DFT results

Calculations on MgLaCu2Ge2 in P-3m1 with SevenNet-l3i5 (machine-learned potential) yield a ΔE_f of -0.49 eV per atom.
With optB88-vdW, we obtain for the Ca-La-Y-Zn compound Ca4La3YZn4 in Cm (remark: doubtful: it includes the strain energy of another functional's geometry) a ΔE_f of -0.22 eV per atom.
Calculations on Rb3ClI2 in P-3m1 with DFT (PBEsol) yield a ΔE_f of -1.75 eV per atom.
With DFT (PBEsol), we obtain for ordered MgS0.6Te0.4 in I-4m2 a ΔE_f of -1.15 eV per atom.
With MACE-MPA-0 (machine-learned potential), we obtain for the Pt-Cu-Al compound PtCuAl4 in R-3m a ΔE_f of -0.54 eV per atom.
With DFT (PBEsol), we obtain for the Mg-Y-Ag-Cu compound MgYAgCu in F-43m a ΔE_f of -0.23 eV per atom.
With DFT (PBEsol), we obtain for scandium zinc indium silicide (Sc3ZnIn3Si2) in P-62m a ΔE_f of -0.42 eV per atom.
Calculations on silver aluminum sulfide (AgAlS2) in P3m1 with DFT (PBEsol) yield a ΔE_f of -0.73 eV per atom.
Calculations on GeSn2S5Se in P3m1 with HSE06+D3(BJ) yield a ΔE_f of -0.48 eV per atom.
Calculations on Mg3IrAu2 in P4/mmm with DFT-LDA (remark: doubtful: it includes the strain energy of another functional's geometry) yield a ΔE_f of -0.51 eV per atom.
Calculations on LiNaH4O2BrI in Pm with r2SCAN+D3(BJ)-ATM yield a ΔE_f of -1.36 eV per atom.
With r2SCAN-L, we obtain for ordered YW0.5Mo0.5 in P4mm (remark: doubtful: it includes the strain energy of another functional's geometry) a ΔE_f of 0.21 eV per atom.
With DFT-LDA, we obtain for the Nb-Pt compound NbPt3 in P4/mmm a ΔE_f of -0.46 eV per atom.
With hybrid DFT (HSE06), we obtain for CuAgHgGeSe3Te in P1 a ΔE_f of -0.29 eV per atom.
Calculations on silver aluminum telluride (AgAlTe2) in P-4m2 with hybrid DFT (HSE06) yield a ΔE_f of -0.47 eV per atom.
With MACE-MPA-0 (machine-learned potential), we obtain for sodium indium oxide (NaInO2) in R-3m a ΔE_f of -1.78 eV per atom.
Calculations on ordered Pt5Si0.5Ge0.5 in P-1 with r2SCAN+rVV10 (remark: doubtful: it includes the strain energy of another functional's geometry) yield a ΔE_f of -0.21 eV per atom.
With PET-MAD-S 1.6 (machine-learned potential), we obtain for Ba4H4At3Cl in I4mm a ΔE_f of -1.47 eV per atom.
With DFT-LDA, we obtain for LaAuIn5 in P4/mmm a ΔE_f of -0.42 eV per atom.
Calculations on the Zr-Pt-Li-Zn compound Zr3Pt2LiZn3 in P-62m with OFR2 (remark: doubtful: it includes the strain energy of another functional's geometry) yield a ΔE_f of -0.63 eV per atom.
Calculations on the Hf-Al-Pb compound Hf8AlPb3 in P422 with PET-OMat-S (machine-learned potential) yield a ΔE_f of -0.05 eV per atom.
Calculations on the Ti-Hf-Zn compound Ti2HfZn in I4/mmm with DFT-LDA yield a ΔE_f of -0.11 eV per atom.
Calculations on RbAgCaH4 in I4mm with DFT (r2SCAN) yield a ΔE_f of -0.04 eV per atom.
Calculations on magnesium rhodium phosphide (Mg2Rh2P) in P4/mbm with r2SCAN+SOC yield a ΔE_f of -0.66 eV per atom.